WTi6Sc2N9 (space group P1), neutral vacant N site, N-rich by r²SCAN → E_form 0.86 eV
NiCo3Sn6Te6 (space group R-3), (10-11) surface by r²SCAN → specific surface energy 0.71 J m⁻²